| formula | space group | system | functional | remark | result |
|---|---|---|---|---|---|
| lanthanum copper sulfide (LaCu3S3) | R-3 | - | hybrid DFT (HSE06) | - | lattice constant a 6.832 Å; lattice constant c 19.93 Å |
| LaIrGeN | - | (100)-oriented slab, about 10 Å thick, orientation given in the ordered crystal's axes, with cobalt in place of the outermost iridium | DFT (r2SCAN) | - | net moment 0.09 μB per atom |
| KP2BiSe6 | P21 | neutral Se_Bi center, supercell of 40 atoms | DFT-PBEsol | doubtful | net spin moment of the cell 0.271 μB; largest spin moment on one atom 0.064 μB |
| intermetallic VAl5 | P6322 | - | DFT (LDA) | - | calculated band gap 0.00 eV |
| intermetallic Mg6Pd2Cu | P-3m1 | Au_Cu center, sublattice concentration 1/4 | DFT (LDA) | doubtful: it includes the strain energy of another functional's geometry | substitution energy -1.22 eV |
| intermetallic TaNi9Zn2 | P4/mmm | - | DFT-PBEsol | - | lattice constant a 3.571 Å; lattice constant c 10.57 Å |
| intermetallic Ta3NbW4 | Pmmm | - | hybrid DFT (HSE06) | - | density of states within about 0.4 eV of the Fermi level 0.652 states/eV per atom |
| intermetallic Co2Ag | P-3m1 | - | MACE-MPA-0 (machine-learned potential) | - | energy of formation 0.23 eV per atom |
| (100) Sr2CuGaO3S surface | P4/nmm | thickness t = 9.6 Å | HSE12 | doubtful: it includes the strain energy of another functional's geometry | surface energy 0.97 J/m² |
| intermetallic La5Ru2Zn | Fmmm | Ba_La center (3-fold site), sublattice concentration 1/20 | DFT-PBEsol | - | substitution energy 0.67 eV |
| barium titanium nickel arsenide (BaTiNiAs2) | I-4m2 | (100) facet, thickness t = 12.0 Å | r2SCAN+rVV10 | - | largest spin moment on one atom 0.650 μB |
| Ga3AlN2P2 | P1 | neutral Ga_P center (site 2 of 4), supercell of 32 atoms | r2SCAN+D4 | - | calculated gap between filled and empty levels 0.000 eV |
| (100) intermetallic Pd2CuIn surface | I4/mmm | thickness t = 4.1 Å | optB88-vdW | doubtful: it includes the strain energy of another functional's geometry | surface energy 1.37 J/m² |
| intermetallic Ta6Nb5 | C2/m | neutral V_Ta center (site 3 of 3), 33-atom supercell, Ta-rich conditions | hybrid DFT (HSE06) | doubtful: it includes the strain energy of another functional's geometry | defect formation energy 3.18 eV |
| AgNCO | Cmcm | Cl_O center, 12.5% Cl substitution | r2SCAN+D3(BJ) | - | net spin moment of the cell 1 μB; largest spin moment on one atom 0.187 μB |
| gallium aluminum antimonide (GaAl3Sb4) | I-42m | Sn_Sb center, sublattice concentration 1/20 | DFT (r2SCAN) | - | lattice constant a 6.169 Å; lattice constant c 12.33 Å; mean distance from the doped site to its 4 nearest neighbours 2.638 Å; change in volume per atom 0.084 % |